Relaxed structures from a DFT study of these cases:
- C on O's site with added H near the interface of amorphous HfO2 on amorphous In3GaZn2O8
- C on O's site near the interface of amorphous HfO2 on amorphous In3GaZn2O8

They can include metastable forms and reference structures, such as a clean host or a free molecule. Learned potentials proposed many of the starting structures, and made any amorphous part.

A periodic cell (CGa10HHf40In30O159Zn20, charge +7), relaxed in HSE06:
261
Lattice="11 0 0 0 11 0 0 0 26.6804" pbc="T T T"
O 5.218 3.329 0.039
In 1.734 9.269 0.243
O 4.38 5.827 0.355
O 5.046 0.035 0.568
Ga 0.852 4.106 0.728
O 3.462 8.306 0.769
In 9.664 1.826 0.883
O 10.522 5.442 0.945
Zn 4.877 1.829 1.198
O 0.408 7.784 1.153
O 7.08 5.501 1.443
Zn 6.988 7.579 1.545
O 7.459 9.649 1.467
In 9.613 9.436 1.778
In 1.834 0.96 1.949
O 0.56 2.647 1.898
Zn 5.735 4.166 1.85
O 0.656 10.224 1.851
Zn 7.164 0.536 1.976
In 4.793 9.552 1.98
O 1.956 5.041 2.071
In 3.641 6.563 2.088
O 8.905 7.431 2.233
In 8.883 5.222 2.348
O 9.203 0.449 2.418
O 6.399 2.354 2.399
Ga 0.693 6.424 2.387
O 3.48 2.092 2.61
O 5.314 7.674 2.813
O 9.109 3.22 2.897
O 3.037 10.39 3.001
Zn 3.102 3.84 3.317
O 4.698 5.014 3.328
O 2.042 7.384 3.333
O 5.73 10.803 3.489
O 10.598 5.733 3.718
In 1.426 9.31 3.657
Zn 7.489 2.481 3.916
In 0.016 3.462 3.858
Zn 4.102 0.765 3.97
O 0.679 1.269 4.146
O 10.35 9.265 4.081
In 9.891 0.322 4.392
O 7.971 5.517 4.427
In 6.051 6.412 4.36
In 9.3 7.403 4.45
H 2.639 6.955 4.565
O 7.37 8.078 4.647
O 7.957 0.784 4.906
O 1.912 3.583 4.924
In 6.777 9.926 5.05
O 3.252 6.611 5.317
O 3.302 0.914 5.755
O 7.073 3.194 5.8
O 10.054 3.482 5.752
Ga 8.454 4.41 5.803
O 2.077 9.024 5.783
In 1.401 1.602 6.038
O 4.977 9.48 6.125
In 2.498 4.965 6.334
Ga 4.25 7.819 6.346
O 5.573 6.564 6.44
O 9.816 7.729 6.474
O 10.522 0.364 6.58
Ga 4.378 0.042 6.91
In 7.778 1.32 6.932
Zn 5.492 3.316 6.949
Zn 9.94 9.551 6.934
C 1.969 8.863 7.014
O 7.824 10.173 6.992
O 5.677 1.348 7.26
O 3.873 4.102 7.545
O 8.684 5.142 7.497
O 0.938 5.429 7.521
O 2.892 8.131 7.651
In 10.571 3.892 7.817
O 1.117 9.403 7.765
Ga 9.162 6.867 7.903
O 1.017 2.288 7.979
Zn 6.288 6.082 8.134
O 9.01 2.314 8.232
In 10.541 0.76 8.745
O 6.272 4.1 8.741
O 7.6 7.463 8.75
O 4.035 10.705 8.662
In 7.495 9.585 8.947
Zn 1.306 6.482 9.072
O 9.685 9.72 9.072
Zn 5.303 1.133 9.281
O 10.352 6.864 9.341
O 7.115 0.583 9.538
Zn 2.146 2.088 9.602
In 4.315 4.41 9.619
In 2.523 9.713 9.596
In 8.012 3.601 9.685
O 5.194 6.415 9.822
O 10.033 4.204 9.877
O 1.335 0.31 9.983
O 4.045 2.333 10.105
O 2.622 5.579 10.18
Ga 10.502 8.612 10.326
O 1.381 8.112 10.364
O 9.924 1.099 10.678
O 6.519 9.143 10.803
Ga 9.718 5.886 10.87
In 6.92 7.109 10.966
O 1.468 2.88 11.222
O 7.935 5.337 11.151
In 3.718 7.162 11.152
O 9.096 7.735 11.316
O 3.674 9.261 11.332
In 7.989 0.778 11.4
O 8.209 2.824 11.673
In 10.418 2.963 11.713
Zn 0.501 0.379 11.786
Ga 5.29 10.022 11.841
O 10.903 9.533 12.05
O 5.699 0.848 12.144
O 4.039 4.181 12.088
In 1.933 4.712 12.055
O 10.794 5.202 12.204
In 4.015 2.108 12.284
O 5.385 6.871 12.537
O 2.551 6.61 12.857
In 1.306 8.277 12.936
Zn 7.951 4.313 12.966
O 7.96 10.544 13.014
O 10.788 1.481 13.202
In 9.138 8.778 13.162
Ga 4.916 5.245 13.325
O 2.701 0.984 13.383
O 6.262 4.104 13.743
O 5.223 9.843 13.701
O 1.266 3.927 13.936
O 10.665 7.449 13.879
O 7.75 7.599 14.035
Zn 5.926 8.011 14.122
Hf 6.464 0.379 14.409
O 9.213 4.462 14.395
Hf 10.956 5.523 14.422
Zn 3.353 10.409 14.415
Hf 1.255 2.02 14.676
O 2.37 8.696 14.651
Zn 9.923 0.676 14.923
O 5.186 1.875 14.996
O 4.308 5.383 15.048
O 0.655 10.908 15.341
O 8.186 0.323 15.448
Zn 8.291 6.722 15.631
Hf 3.197 7.069 15.594
O 10.566 2.424 15.693
Hf 5.856 3.89 15.778
O 1.485 5.98 15.791
O 4.976 8.031 15.755
O 2.512 2.36 16.206
O 9.987 5.888 16.239
O 5.913 10.775 16.238
O 7.491 2.717 16.294
O 3.165 10.7 16.327
O 6.975 5.415 16.394
Hf 9.258 3.798 16.477
Hf 1.401 9.736 16.802
Hf 4.372 1.211 16.898
O 7.699 7.941 17.085
O 4.719 3.355 17.309
O 2.569 7.89 17.346
Hf 5.882 8.941 17.325
Hf 7.84 0.89 17.396
O 10.852 8.259 17.395
O 0.155 4.122 17.59
Hf 0.615 6.341 17.667
O 9.562 10.683 17.687
Hf 2.026 3.298 17.909
O 9.269 2.099 18.218
O 8.655 4.634 18.218
O 5.989 1.274 18.344
Hf 7.119 6.014 18.39
Hf 9.108 8.803 18.386
O 5.367 7.394 18.485
O 1.34 10.685 18.522
O 4.559 9.924 18.581
O 7.298 10.047 18.561
O 3.395 1.89 18.684
O 2.199 5.179 18.671
O 0.919 2.146 19.128
Hf 10.526 0.573 19.284
O 6.009 4.798 19.339
Hf 5.278 2.993 19.477
Hf 10.087 3.689 19.467
O 10.723 5.882 19.515
O 8.401 7.182 19.51
Hf 3.684 8.176 19.491
O 1.578 7.74 19.802
O 10.075 9.496 20.027
Hf 2.554 0.697 20.143
Hf 5.949 10.738 20.098
O 6.863 2.419 20.521
Hf 1.591 5.788 20.641
O 9.861 1.959 20.706
O 3.683 6.54 20.664
O 4.554 1.058 20.76
O 8.754 4.516 20.757
O 2.772 9.741 20.794
O 0.684 0.209 21.029
O 0.527 4.001 21.036
O 5.127 9.055 20.96
O 4.363 3.688 21.184
Hf 9.353 6.354 21.172
Hf 0.767 9.082 21.228
O 7.398 10.683 21.412
O 2.348 1.952 21.748
O 0.174 6.975 21.895
Hf 7.515 3.482 21.998
Hf 0.365 2.16 22.085
O 8.081 7.625 22.097
Hf 4.455 5.489 22.244
O 6.469 5.222 22.392
O 2.322 5.604 22.535
Hf 3.956 9.164 22.649
Hf 4.197 2.17 22.693
Hf 8.27 9.533 22.664
O 10.281 9.407 22.817
O 2.025 8.557 22.852
O 8.902 5.4 23.12
O 4.239 0.063 23.166
O 6.245 2.362 23.291
O 8.94 2.622 23.284
O 4.855 7.385 23.31
O 0.671 0.679 23.74
O 4.12 4.058 23.672
O 0.48 3.25 23.823
Hf 7.296 6.609 23.778
Hf 1.44 6.844 23.794
O 7.324 8.653 24.264
O 8.665 10.9 24.288
Hf 9.767 4.184 24.518
O 3.281 1.869 24.632
Hf 7.579 1.698 24.677
Hf 10.572 10.27 24.679
O 0.006 5.901 24.884
O 3.766 9.215 24.893
O 6.174 0.198 24.979
O 5.816 5.816 25.02
O 2.873 6.29 25.067
Hf 4.167 0.131 25.29
Hf 1.232 1.926 25.264
O 0.627 8.493 25.25
O 8.078 3.504 25.511
O 8.477 6.315 25.547
Hf 3.893 4.377 25.625
Hf 4.546 7.411 25.597
Hf 7.343 9.85 26.033
O 10.88 0.604 26.19
O 10.63 3.167 26.207
O 2.196 3.557 26.303
Zn 7.026 4.926 26.261
Hf 10.182 7.116 26.261
O 9.346 9.095 26.268
O 2.406 0.326 26.556
O 6.082 8.31 26.581
O 7.958 0.95 26.66

A periodic cell (CGa10HHf40In30O159Zn20, charge +6, net moment 1 μB), relaxed in HSE06:
261
Lattice="11 0 0 0 11 0 0 0 26.6804" pbc="T T T"
O 5.209 3.399 0.067
In 1.74 9.27 0.124
O 4.331 5.864 0.343
O 4.979 0.083 0.531
Ga 0.836 4.076 0.749
O 3.435 8.324 0.776
In 9.655 1.81 0.87
O 10.543 5.41 0.996
Zn 4.897 1.863 1.179
O 0.517 7.776 1.169
Zn 6.937 7.524 1.426
O 7.38 9.692 1.446
O 7.025 5.456 1.461
O 8.915 7.382 1.657
In 9.511 9.48 1.745
O 0.597 10.289 1.7
In 1.874 0.967 1.836
O 0.542 2.603 1.917
In 4.811 9.556 1.915
Zn 7.155 0.558 2.015
Zn 5.717 4.164 1.987
O 1.951 5.004 2.089
In 3.638 6.573 2.101
In 8.851 5.266 2.349
Ga 0.701 6.386 2.382
O 9.183 0.49 2.45
O 6.375 2.354 2.451
O 3.473 2.113 2.593
O 5.328 7.678 2.779
O 9.084 3.271 2.922
O 3 10.414 2.913
Zn 3.084 3.849 3.322
In 1.367 9.217 3.319
O 4.651 5.069 3.418
O 2.071 7.318 3.387
O 5.687 10.784 3.449
O 10.519 5.852 3.706
O 10.231 9.17 3.821
Zn 4.086 0.755 3.933
In 10.964 3.39 3.892
Zn 7.517 2.459 3.952
O 0.587 1.319 4.302
In 5.997 6.537 4.449
In 9.882 0.197 4.453
O 7.929 5.595 4.464
O 7.423 8.15 4.493
In 9.325 7.395 4.572
H 2.588 7.092 4.731
O 7.908 0.709 4.896
O 1.911 3.628 4.929
In 6.652 9.905 5.037
O 1.308 9.643 5.444
O 3.059 6.833 5.597
O 3.524 1.037 5.78
O 7.119 3.186 5.792
O 10.05 3.614 5.774
Ga 8.422 4.47 5.838
In 1.621 1.705 6.01
O 4.804 9.448 6.111
In 2.509 5.007 6.36
O 5.54 6.658 6.515
O 9.78 7.759 6.549
C 1.924 9.573 6.486
O 10.083 0.297 6.641
Ga 4.108 7.841 6.785
In 7.914 1.259 6.938
Zn 5.535 3.284 6.935
Ga 4.505 0.055 6.982
O 7.519 10.084 7.031
Zn 9.465 9.529 7.104
O 5.79 1.365 7.316
O 1.948 10.376 7.432
O 3.903 4.078 7.505
O 8.602 5.199 7.547
O 0.968 5.389 7.586
In 10.586 3.888 7.838
O 1.034 2.228 7.93
Ga 9.149 6.899 8.006
Zn 6.353 6.025 8.142
O 9.056 2.341 8.257
O 3.167 7.837 8.369
In 10.658 0.677 8.708
O 6.298 4.014 8.751
O 7.56 7.533 8.786
O 4.625 10.435 8.758
In 6.785 9.568 8.884
Zn 1.522 6.637 8.97
O 9.9 9.718 9.03
Zn 5.492 1.254 9.347
O 10.421 6.862 9.341
In 2.75 9.598 9.488
O 7.241 0.534 9.57
Zn 2.165 2.049 9.557
In 4.342 4.389 9.598
In 8.059 3.574 9.708
O 10.107 4.177 9.891
O 5.329 6.298 9.885
O 1.573 0.211 9.975
O 4.064 2.298 10.015
O 2.667 5.551 10.201
Ga 10.531 8.627 10.343
O 1.375 8.141 10.474
O 10.141 1.104 10.64
Ga 9.82 5.868 10.854
O 6.451 9.087 10.882
In 7.024 7.084 11.007
In 3.818 7.13 11.095
O 8.034 5.293 11.152
In 8.236 0.667 11.348
O 1.619 2.808 11.257
O 9.146 7.707 11.336
O 3.655 9.211 11.401
O 8.295 2.735 11.66
In 10.518 2.947 11.7
Zn 0.711 0.363 11.796
Ga 5.247 10.022 11.889
O 4.096 4.121 12.067
In 2.008 4.715 12.061
O 10.885 9.591 12.077
O 5.597 0.841 12.157
In 3.875 2.054 12.181
O 10.873 5.158 12.194
O 5.46 6.838 12.548
In 1.379 8.263 12.778
Zn 8.002 4.226 12.939
O 2.66 6.586 12.893
O 7.972 10.54 12.997
O 10.807 1.46 13.181
In 9.21 8.775 13.18
O 2.626 0.903 13.345
Ga 4.967 5.202 13.288
O 5.236 9.83 13.745
O 6.326 4.095 13.755
O 10.759 7.413 13.806
O 1.295 3.891 13.92
O 7.794 7.643 14.059
Zn 5.952 7.988 14.125
Hf 6.44 0.408 14.365
O 9.239 4.462 14.383
Hf 10.991 5.508 14.399
Zn 3.344 10.373 14.395
O 2.34 8.694 14.581
Hf 1.242 1.993 14.681
Zn 9.897 0.684 14.863
O 5.171 1.889 15.018
O 4.319 5.354 15.003
O 8.16 0.373 15.412
O 0.616 10.911 15.354
Hf 3.172 7.047 15.476
Zn 8.305 6.718 15.63
O 10.556 2.423 15.679
O 4.947 8.002 15.739
Hf 5.838 3.901 15.768
O 1.505 5.92 15.789
O 2.506 2.352 16.203
O 10.006 5.905 16.216
O 5.914 10.792 16.227
O 7.484 2.747 16.302
O 3.154 10.695 16.304
O 6.954 5.438 16.38
Hf 9.262 3.811 16.455
Hf 1.389 9.727 16.777
Hf 4.355 1.216 16.883
O 7.668 7.95 17.071
O 4.698 3.371 17.311
O 2.507 7.861 17.265
Hf 5.849 8.948 17.291
Hf 7.811 0.906 17.366
O 10.821 8.274 17.377
O 0.147 4.129 17.582
Hf 0.635 6.375 17.644
O 9.519 10.697 17.671
Hf 2.018 3.314 17.895
O 9.256 2.112 18.202
O 8.645 4.658 18.193
O 5.968 1.287 18.342
Hf 7.098 6.024 18.369
Hf 9.076 8.816 18.365
O 5.341 7.41 18.478
O 7.261 10.05 18.547
O 1.315 10.688 18.501
O 4.524 9.93 18.561
O 3.375 1.902 18.677
O 2.19 5.183 18.683
O 0.906 2.155 19.116
Hf 10.502 0.59 19.254
O 5.991 4.813 19.329
Hf 10.066 3.708 19.443
Hf 5.251 3.01 19.466
O 10.708 5.902 19.494
O 8.371 7.199 19.497
Hf 3.672 8.182 19.484
O 1.56 7.752 19.776
O 10.047 9.508 20.005
Hf 2.519 0.714 20.126
Hf 5.913 10.746 20.071
O 6.832 2.442 20.522
Hf 1.563 5.801 20.635
O 4.525 1.072 20.748
O 9.834 1.976 20.685
O 8.722 4.532 20.731
O 3.656 6.56 20.675
O 2.734 9.754 20.788
O 5.081 9.06 20.946
O 0.651 0.223 21.008
O 0.495 4.019 21.024
Hf 9.323 6.368 21.146
O 4.333 3.715 21.18
Hf 0.732 9.096 21.206
O 7.352 10.684 21.394
O 2.315 1.969 21.734
O 0.135 6.99 21.883
Hf 7.492 3.51 21.99
Hf 0.326 2.182 22.067
O 8.048 7.624 22.092
Hf 4.414 5.511 22.258
O 6.433 5.241 22.404
O 2.275 5.627 22.54
Hf 3.892 9.175 22.629
Hf 8.226 9.534 22.645
Hf 4.168 2.192 22.671
O 1.964 8.566 22.849
O 10.236 9.425 22.786
O 4.206 0.068 23.143
O 8.885 5.404 23.096
O 6.212 2.385 23.282
O 8.907 2.644 23.276
O 4.784 7.414 23.316
O 0.635 0.699 23.702
O 4.084 4.077 23.68
O 0.434 3.285 23.811
Hf 7.289 6.606 23.79
Hf 1.354 6.85 23.807
O 7.3 8.655 24.26
O 8.621 10.913 24.257
Hf 9.727 4.237 24.545
O 3.252 1.891 24.6
Hf 10.528 10.283 24.648
Hf 7.559 1.719 24.651
O 3.674 9.239 24.902
O 6.143 0.219 24.953
O 5.776 5.843 25.019
O 10.954 5.922 24.954
O 2.817 6.302 25.064
Hf 1.186 1.951 25.221
O 0.559 8.507 25.236
Hf 4.132 0.159 25.253
O 8.041 3.512 25.505
O 8.442 6.271 25.532
Hf 3.85 4.401 25.632
Hf 4.491 7.428 25.573
Hf 7.308 9.886 26.009
O 10.832 0.642 26.131
O 10.606 3.179 26.214
O 9.313 9.159 26.234
O 2.183 3.532 26.32
Zn 6.915 4.863 26.278
Hf 10.076 7.145 26.385
O 2.362 0.348 26.48
O 7.931 0.966 26.648
O 6.016 8.361 26.552

A periodic cell (CGa10HHf40In30O159Zn20, charge +5), relaxed in HSE06:
261
Lattice="11 0 0 0 11 0 0 0 26.6804" pbc="T T T"
O 5.216 3.342 0.047
In 1.755 9.256 0.162
O 4.359 5.83 0.32
O 5.015 0.019 0.511
Ga 0.853 4.07 0.748
O 3.453 8.28 0.761
In 9.647 1.829 0.906
O 10.564 5.406 0.976
Zn 4.939 1.799 1.173
O 0.529 7.764 1.181
O 7.041 5.412 1.439
Zn 6.942 7.475 1.422
O 7.396 9.666 1.463
O 8.918 7.36 1.648
In 9.538 9.457 1.747
O 0.623 10.259 1.746
In 1.877 0.951 1.848
O 0.583 2.608 1.915
In 4.828 9.505 1.917
Zn 5.737 4.106 1.957
Zn 7.186 0.497 2.114
O 1.977 5.006 2.075
In 3.663 6.53 2.086
In 8.876 5.246 2.328
O 9.218 0.455 2.443
O 6.403 2.305 2.445
Ga 0.737 6.386 2.397
O 3.498 2.078 2.574
O 9.125 3.231 2.831
O 5.359 7.619 2.783
O 3.026 10.374 2.887
Zn 3.08 3.802 3.33
O 4.649 5.003 3.355
O 2.119 7.301 3.428
In 1.385 9.204 3.394
O 5.686 10.722 3.457
O 10.553 5.839 3.693
O 10.199 9.122 3.823
Zn 4.095 0.723 3.924
Zn 7.58 2.457 3.929
In 10.971 3.44 3.913
O 0.542 1.394 4.304
O 7.991 5.557 4.369
In 9.905 0.17 4.465
In 5.973 6.402 4.464
In 9.288 7.363 4.579
H 2.781 6.995 4.719
O 7.335 8.04 4.696
O 7.907 0.649 4.831
O 1.95 3.651 4.957
In 6.641 9.872 5.072
O 1.247 9.934 5.384
O 3.329 6.798 5.567
O 3.489 0.988 5.743
O 7.222 3.125 5.757
O 10.043 3.714 5.759
Ga 8.37 4.532 5.869
In 1.6 1.669 6.02
O 4.841 9.429 6.215
In 2.612 4.992 6.415
O 5.883 5.597 6.37
C 1.904 9.65 6.415
O 10.003 0.32 6.633
O 9.738 7.762 6.556
Ga 3.381 8.326 6.648
In 7.919 1.303 6.877
Zn 5.633 3.554 6.908
Ga 4.535 0.133 6.976
O 7.49 10.127 7.046
Zn 9.415 9.539 7.129
O 5.798 1.445 7.209
O 1.775 10.408 7.432
O 3.847 3.959 7.621
O 8.65 5.163 7.612
O 1.016 5.452 7.555
In 10.605 3.946 7.805
O 1.01 2.261 7.921
Zn 6.071 6.395 8.012
Ga 9.073 6.907 8.005
O 9.08 2.36 8.239
O 3.107 7.87 8.411
In 10.621 0.717 8.688
O 7.463 7.611 8.709
O 4.56 10.523 8.745
In 6.633 9.692 8.863
O 6.21 3.599 8.973
Zn 1.489 6.663 8.993
O 9.904 9.75 9.027
Zn 5.594 1.594 9.218
O 10.372 6.897 9.329
Zn 2.131 2.087 9.547
In 2.696 9.679 9.473
O 7.189 0.583 9.588
In 8.102 3.607 9.683
In 4.331 4.359 9.655
O 5.319 6.296 9.804
O 10.148 4.207 9.891
O 1.518 0.258 10.001
O 3.993 2.256 10.062
O 2.667 5.595 10.228
Ga 10.5 8.657 10.341
O 1.335 8.156 10.514
O 10.095 1.124 10.638
Ga 9.819 5.889 10.845
In 7.014 7.114 10.93
O 6.391 9.101 10.85
O 8.027 5.326 11.116
In 3.803 7.178 11.065
In 8.184 0.716 11.347
O 1.594 2.856 11.265
O 9.106 7.737 11.324
O 3.627 9.252 11.382
O 8.324 2.781 11.682
In 10.514 2.965 11.692
Zn 0.636 0.37 11.775
Ga 5.224 10.065 11.872
O 4.088 4.135 12.064
In 2 4.749 12.076
O 10.842 9.607 12.093
O 5.608 0.865 12.226
In 3.859 2.053 12.166
O 10.865 5.21 12.206
O 5.45 6.845 12.489
In 1.352 8.283 12.778
Zn 7.998 4.264 12.926
O 2.664 6.62 12.929
O 7.948 10.556 12.989
O 10.812 1.475 13.186
In 9.175 8.79 13.174
Ga 4.964 5.22 13.271
O 2.642 0.942 13.389
O 5.213 9.828 13.731
O 6.329 4.13 13.757
O 10.734 7.443 13.825
O 1.282 3.92 13.93
O 7.77 7.658 14.071
Zn 5.926 7.993 14.088
Hf 6.428 0.408 14.352
O 9.219 4.504 14.392
Hf 10.975 5.536 14.402
Zn 3.338 10.386 14.396
O 2.307 8.724 14.591
Hf 1.241 2.017 14.675
Zn 9.893 0.705 14.853
O 5.186 1.906 15.038
O 4.314 5.367 14.988
O 8.155 0.39 15.405
Hf 3.158 7.056 15.444
O 0.609 10.938 15.37
Zn 8.297 6.722 15.625
O 10.544 2.445 15.673
O 4.937 8.003 15.723
Hf 5.835 3.91 15.764
O 1.498 5.934 15.791
O 2.505 2.365 16.206
O 10.003 5.921 16.232
O 5.906 10.787 16.22
O 7.486 2.764 16.312
O 3.155 10.704 16.311
O 6.952 5.444 16.388
Hf 9.261 3.828 16.454
Hf 1.39 9.736 16.765
Hf 4.358 1.225 16.879
O 7.667 7.952 17.074
O 4.696 3.386 17.316
O 2.507 7.863 17.257
Hf 5.845 8.946 17.277
Hf 7.813 0.914 17.359
O 10.822 8.284 17.383
O 0.152 4.134 17.586
Hf 0.644 6.389 17.649
O 9.516 10.7 17.672
Hf 2.024 3.32 17.898
O 9.259 2.111 18.207
O 8.646 4.659 18.202
O 5.97 1.289 18.335
Hf 7.099 6.027 18.372
Hf 9.074 8.819 18.366
O 5.34 7.407 18.469
O 7.259 10.052 18.541
O 1.317 10.688 18.502
O 4.527 9.924 18.559
O 3.38 1.905 18.679
O 2.197 5.188 18.687
O 0.91 2.155 19.115
Hf 10.506 0.589 19.253
O 5.995 4.816 19.338
Hf 10.073 3.705 19.442
Hf 5.258 3.011 19.464
O 10.712 5.899 19.498
O 8.375 7.199 19.499
Hf 3.671 8.178 19.473
O 1.559 7.748 19.77
O 10.048 9.508 20.007
Hf 2.524 0.709 20.122
Hf 5.919 10.737 20.067
O 6.839 2.441 20.519
Hf 1.567 5.798 20.637
O 4.531 1.065 20.743
O 9.841 1.972 20.687
O 8.732 4.526 20.733
O 3.66 6.562 20.674
O 2.738 9.748 20.784
O 5.087 9.053 20.939
O 0.656 0.219 21.009
O 0.503 4.014 21.025
Hf 9.332 6.362 21.146
O 4.334 3.707 21.175
Hf 0.735 9.093 21.208
O 7.354 10.672 21.396
O 2.321 1.961 21.735
O 0.143 6.987 21.882
Hf 7.504 3.502 21.992
Hf 0.332 2.174 22.073
O 8.062 7.624 22.093
Hf 4.426 5.505 22.252
O 6.445 5.235 22.395
O 2.284 5.624 22.539
Hf 3.903 9.164 22.624
Hf 4.178 2.182 22.669
Hf 8.238 9.534 22.654
O 1.974 8.562 22.847
O 10.25 9.418 22.796
O 4.21 0.058 23.136
O 8.896 5.396 23.094
O 6.224 2.377 23.278
O 8.924 2.635 23.272
O 4.798 7.402 23.305
O 0.638 0.693 23.711
O 4.095 4.067 23.669
O 0.449 3.276 23.814
Hf 7.305 6.603 23.788
Hf 1.37 6.847 23.812
O 7.31 8.653 24.265
O 8.639 10.91 24.256
Hf 9.744 4.226 24.545
O 3.264 1.881 24.601
Hf 7.574 1.705 24.656
Hf 10.539 10.274 24.669
O 6.155 0.211 24.938
O 10.964 5.918 24.945
O 3.704 9.222 24.889
O 5.795 5.828 25
O 2.832 6.291 25.057
Hf 4.144 0.142 25.25
Hf 1.192 1.937 25.233
O 0.58 8.501 25.253
O 8.054 3.505 25.497
O 8.457 6.266 25.526
Hf 3.869 4.369 25.627
Hf 4.508 7.408 25.565
Hf 7.308 9.889 26.033
O 10.849 0.627 26.154
O 10.613 3.165 26.212
O 9.319 9.149 26.236
O 2.188 3.53 26.305
Zn 6.931 4.856 26.262
Hf 10.09 7.132 26.387
O 2.381 0.327 26.486
O 7.948 0.952 26.638
O 6.033 8.333 26.556
